Computed values

We ran HSE06+D3 on tetragonal CHN [No. 107] (1.5 GPa) and found that its a-axis lattice constant is 4.108 Å, its c-axis length is 4.203 Å, its mass density is 1.265 g/cc, its mean nearest-neighbour (NN) spacing is 1.105 Å, its minimum distance from C to its nearest neighbors is 1.083 Å and its longest C–neighbour distance in the first coordination sphere is 1.149 Å. As measured, CHN (phase I (tetragonal, high-temperature), I4mm) at ambient pressure has a = 4.63, c = 4.34 Å (diffraction).

We ran DFT (r2SCAN) on MgO3Zn2 [No. 139] (+1.5% (001) biaxial strain) and found that its a-axis lattice constant is 3.054 Å, its c-axis length is 12.57 Å, its mass density is 5.755 g/cc, its mean nearest-neighbour (NN) spacing is 2.090 Å, its minimum distance from Zn to its nearest neighbors is 2.100 Å and its longest Zn–neighbour distance in the first coordination sphere is 2.159 Å.